Calculated properties

Q: What does r²SCAN+rVV10 give for orthorhombic BaPtBi3 [Pmn21]?
A: The DOS at the Fermi level is 0.45 per eV per atom.

Task: estimate the r²SCAN result for orthorhombic CaCd2In [Cmcm].
Answer: DOS at the Fermi level 0.30 per eV per atom

Q: What does r²SCAN give for tetragonal Sc2NbRu5B2 [P4/mbm]?
A: The DOS at the Fermi level is 0.61 per eV per atom.

Q: What does r²SCAN give for tetragonal Ca3ScZn4 [P4/mmm]?
A: The DOS at the Fermi level is 0.60 per eV per atom.

Task: estimate the r²SCAN result for orthorhombic Sr2Ag3 [Cmcm].
Answer: DOS at the Fermi level 0.46 per eV per atom

Task: estimate the r²SCAN result for tetragonal YRh2Zn4 [P42/mnm].
Answer: DOS at the Fermi level 0.43 per eV per atom

Q: What does r²SCAN give for orthorhombic AuZr6N4 [Cmcm]?
A: The DOS at the Fermi level is 0.38 per eV per atom.

Q: What does r²SCAN+rVV10 give for rhombohedral BaSrPdGa [R3m]?
A: The DOS at the Fermi level is 0.87 per eV per atom.

Task: estimate the r²SCAN result for NdPt4Ge12 [Im-3].
Answer: DOS at the Fermi level 0.53 per eV per atom

Q: What does r²SCAN give for TiFe2Ir [P4/mmm]?
A: The DOS at the Fermi level is 0.41 per eV per atom.

Q: What does r²SCAN give for ScMg4Zn7 [P3m1]?
A: The DOS at the Fermi level is 0.36 per eV per atom.

Q: What does r²SCAN give for AmOBr [P4/nmm]?
A: The DOS at the Fermi level is 0.31 per eV per atom.

Q: What does r²SCAN give for trigonal Mn2PtSb6 [P-31m]?
A: The DOS at the Fermi level is 0.33 per eV per atom.

Q: What does r²SCAN give for tetragonal ordered ScSe0.8S0.2 [I4/m]?
A: The DOS at the Fermi level is 0.38 per eV per atom.

Q: What does r²SCAN give for tetragonal CoPt5P [P4/mmm]?
A: The DOS at the Fermi level is 0.43 per eV per atom.

Task: estimate the r²SCAN result for orthorhombic Cr2N [Pbcn].
Answer: DOS at the Fermi level 0.15 per eV per atom

Q: What does r²SCAN give for orthorhombic Y4RhPd3 [Pmm2]?
A: The DOS at the Fermi level is 0.64 per eV per atom.

Q: What does r²SCAN give for rhombohedral BaSr2In9 [R-3m]?
A: The DOS at the Fermi level is 0.50 per eV per atom.

Task: estimate the r²SCAN result for rhombohedral Mg2Ni3P [R-3m].
Answer: DOS at the Fermi level 0.53 per eV per atom

Q: What does r²SCAN give for tetragonal MgTi2Ga2 [P4/mbm]?
A: The DOS at the Fermi level is 0.34 per eV per atom.

Q: What does r²SCAN give for hexagonal Zr3Ru2IrGa3 [P-62m]?
A: The DOS at the Fermi level is 0.62 per eV per atom.

Q: What does r²SCAN+rVV10 give for monoclinic Tl2MnUTe4 [P2/m]?
A: The DOS at the Fermi level is 0.23 per eV per atom.

Q: What does r²SCAN give for Ca8PtAu2 [C2/m]?
A: The DOS at the Fermi level is 0.64 per eV per atom.

Task: estimate the r²SCAN+rVV10 result for tetragonal CaEu2AsBr3 [P4/mmm].
Answer: DOS at the Fermi level 0.053 per eV per atom

Task: estimate the r²SCAN result for tetragonal TiW [P4/nmm].
Answer: DOS at the Fermi level 0.84 per eV per atom

Task: estimate the r²SCAN result for monoclinic RhPtGe2 [P21/m].
Answer: DOS at the Fermi level 0.14 per eV per atom

Task: estimate the r²SCAN+U result for rhombohedral BiNi4O8 [R-3].
Answer: DOS at the Fermi level 0.057 per eV per atom

Q: What does r²SCAN give for La2Pt5Zn3 [Ibam]?
A: The DOS at the Fermi level is 0.28 per eV per atom.

Task: estimate the r²SCAN result for CrB-type YGe [Cmcm].
Answer: DOS at the Fermi level 0.44 per eV per atom

Q: What does r²SCAN give for Y4Nb2Al3C3 [C2/c]?
A: The DOS at the Fermi level is 0.36 per eV per atom.

Q: What does r²SCAN give for tetragonal BaPd8As4 [I4/m]?
A: The DOS at the Fermi level is 0.41 per eV per atom.

Q: What does r²SCAN give for rhombohedral Ba2Pd6GaP [R-3m]?
A: The DOS at the Fermi level is 0.13 per eV per atom.